Simulation summary

- 4H-silicon carbide, Rh_C, +1 charged defect on a quasi-cubic C site of the 4H lattice: HSE06 (partly with r2SCAN force constants) + T-matrix (remark: not checked against measurements; the defect's scattering is probably a little low; a charged defect's resonance can depend on the cell's size; from a small supercell, whose images affect the defect strongly) f_res,min from the phonon scattering phase shifts, sharp or broad resonance 3.1 THz
- beta-gallium oxide (#12), Ca_Ga, charge state -1, on the octahedral gallium site: r2SCAN + T-matrix (remark: not checked against measurements; the defect's scattering is probably a little low; a charged defect's resonance can depend on the cell's size) f_res,min from the phonon scattering phase shifts, sharp or broad resonance 5.8 THz
- rhombohedral ZnInGaO4 (indium gallium zinc oxide) (#160), Al_Ga, ordered approximant, zero net defect charge: HSE06 (partly with r2SCAN force constants) + T-matrix (remark: not checked against measurements; the real, disordered material conducts heat much less well) f_res,min from the phonon scattering phase shifts, sharp or broad resonance 5.0 THz
- w-aluminum nitride, Ru_Al, net charge +1 e: HSE06 (partly with r2SCAN force constants) + T-matrix (remark: not checked against measurements; the defect's scattering is probably a little low; a charged defect's resonance can depend on the cell's size; from a small supercell, whose images affect the defect strongly) f_res,min from the phonon scattering phase shifts, sharp or broad resonance 2.8 THz